DFT results

V_Al⁰ (next to 1 N) in Al5NP4 in No. 82 (30 atoms per supercell) was studied in HSE06, where its maximum host-atom displacement equals 1.050 Å. Within r²SCAN, a neutral Cu interstitial in AuSnSb in F-43m (24-atom cell) is found to have a maximum host-atom displacement of 0.120 Å. V_Si⁰ (3-fold site) in Si5C3 in No. 121 (40 atoms per supercell) was studied in r²SCAN, where its maximum host-atom displacement equals 1.958 Å. Within r²SCAN, a neutral B interstitial in LaAg6Al6 in C2/m (26-atom cell) is found to have a maximum host-atom displacement of 0.730 Å. Within PBEsol, H_i⁰ in Ga5In2As6Sb in No. 8 (42 atoms per supercell) is found to have a maximum host-atom displacement of 0.503 Å. Within r²SCAN, H_i⁰ in GaCsP in No. 71 (30 atoms per supercell) is found to have a maximum host-atom displacement of 0.319 Å. He_i⁰ in GaAsS3Se in No. 1 (36 atoms per supercell) was studied in r²SCAN, where its maximum host-atom displacement equals 0.264 Å. F_i⁰ in VF3 in No. 221 (32 atoms per supercell) was studied in r²SCAN, where its maximum host-atom displacement equals 0.108 Å. Cl_i⁰ in SnClBr in No. 62 (24 atoms per supercell) was studied in r2SCAN+rVV10, where its maximum host-atom displacement equals 1.309 Å. Within r²SCAN, V_Mg⁰ (site 1 of 3) in AlAg6Mg5 in No. 12 (24 atoms per supercell) is found to have a maximum host-atom displacement of 0.312 Å. V_F⁰ (site 5 of 8) in Zn3CaF8 in No. 8 (36 atoms per supercell) was studied in r²SCAN, where its maximum host-atom displacement equals 1.431 Å. Within PBEsol, a neutral C interstitial in Ba4AgGe in C2/c (24-atom cell) is found to have a maximum host-atom displacement of 0.649 Å. O_i⁰ in SnSi11 in No. 157 (36 atoms per supercell) was studied in PBEsol, where its maximum host-atom displacement equals 0.434 Å. Within r²SCAN, a neutral C interstitial in Zr2N in P-3m1 (27-atom cell) is found to have a maximum host-atom displacement of 2.543 Å. Within r²SCAN, Cs_i⁰ in TiCsO6I in No. 149 (27 atoms per supercell) is found to have a maximum host-atom displacement of 0.527 Å. Within r²SCAN, P_i⁰ in TaCsP2O8 in No. 12 (48 atoms per supercell) is found to have a maximum host-atom displacement of 1.742 Å. Within r²SCAN, Zr_i⁰ in Al2RhZr in No. 123 (32 atoms per supercell) is found to have a maximum host-atom displacement of 2.080 Å. A neutral Cl interstitial in MnCl4 in C2/c (30-atom cell) was studied in r2SCAN+rVV10, where its maximum host-atom displacement equals 1.497 Å. O_i⁰ in VMnP2O8F2 in No. 2 (28 atoms per supercell) was studied in HSE06, where its maximum host-atom displacement equals 0.501 Å. A neutral O vacancy (next to 1 Pd) in KGdPdO3 in C2/m (36-atom cell) was studied in PBEsol, where its maximum host-atom displacement equals 0.523 Å. Within r²SCAN, a neutral N interstitial in YScInN3 in P2/m (24-atom cell) is found to have a maximum host-atom displacement of 0.618 Å. Within r²SCAN, B_i⁰ in PdPt5 in No. 123 (24 atoms per supercell) is found to have a maximum host-atom displacement of 0.126 Å. O_i⁰ in AlGa6AsSb6 in No. 160 (42 atoms per supercell) was studied in r²SCAN, where its maximum host-atom displacement equals 0.651 Å. A neutral O interstitial in MoPt2 in Cmcm (36-atom cell) was studied in r²SCAN, where its maximum host-atom displacement equals 0.376 Å.